Task: estimate the r²SCAN+rVV10 result for a (11-20)-oriented cinnabar-type HgTe surface (terminated by Hg (out of 3 Hg) over 2 Te and 3 Hg, from the bulk band edges).
Answer: electron affinity 4.2 eV
As measured, HgTe (F-43m) has an electron affinity of 5.5 eV.

Task: estimate the r²SCAN with HSE06 band edges result for a hydrogen interstitial defect in praseodymium indium oxide (PrInO3) (Pnma, No. 62) (optimal growth conditions for forming the defect).
Answer: ΔEf(q = +1) with the Fermi energy at the VBM -1.56 eV and ΔEf(q = -1) with the Fermi energy at the VBM 6.14 eV